Simulation summary

compound, case, method, remark, result
SiH2N(CH3)2 adsorbate on a Mo/Si-terminated (110) slab of tetragonal MoSi2, -, rev-vdW-DF2, -, net QTAIM charge on the adsorbate -0.41 e; ΔΦ_ads at an area of 1.25 nm² per adsorbate -0.41 eV; maximum harmonic vibrational wavenumber of the adsorbate 3016 cm-1
CH3CH2O on Mo(110) in the presence of preadsorbed acac (2.3 ligands/nm²), "1.75 nm² cell, acac: acetylacetonate", rev-vdW-DF2, the layer has a lower arrangement that the search missed, net QTAIM charge on the adsorbate -0.63 e; work function shift upon adsorption -0.27 eV; maximum harmonic vibrational wavenumber of the adsorbate 3015 cm-1